First-principles data

According to PBEsol (partly with r²SCAN force constants) + T-matrix, substitutional Al on the C site in 3C-SiC (+1 charge state with 2 unpaired e⁻) (remark: not checked against measurements; the defect's scattering is probably a little low; a weak resonance can come from the cell's size; leaves out scattering by the defect's spin or reorientation; rough, as its electronic state depends on the k-points; sensitive to a small gap between the defect's levels) has a frequency of resonant phonon scattering of 4.3 THz.